Calculated properties

The reaction Si-N + HF → Si-F + H-N of one molecule with one Si-N bond in hydrogenated amorphous silicon carbonitride (a-SiCN:H, 21 at.% H, Si<sub>46</sub>N<sub>32</sub>C<sub>26</sub>H<sub>28</sub> cell) (at one 1.77 Å bond picked for a low transition state, with the attacked Si bonded to 1 H and 3 N, and the leaving N to 3 Si at angles of 113° and 116° to the bond, with the molecule beside it, before it reacts) was studied in r2SCAN+rVV10 (remark: the glass is a bond-switching model), where its partial charge of the attacked silicon from Bader analysis equals 2.98 e, its leaving N Bader charge equals -2.24 e, its Bader effective charge of the F atom originating from the molecule equals -0.80 e and its Bader charge q(H) of the transferred atom equals 0.66 e. The reaction Si-C + H2S → Si-SH + H-C of one molecule with one Si-C bond in hydrogenated amorphous silicon carbonitride (a-SiCN:H, 39 at.% H, Si<sub>36</sub>N<sub>22</sub>C<sub>28</sub>H<sub>54</sub> cell) (for a single bond of 1.9 Å chosen as representative, the attacked Si having 1 N and 3 C nearest neighbours and the leaving C having 1 H and 3 Si at 104°, 110° and 121° to the bond, before the molecule is introduced) was studied in r2SCAN+rVV10 (remark: the glass is a bond-switching model), where its partial charge of the attacked silicon from Bader analysis equals 2.82 e and its leaving C Bader charge equals -2.09 e.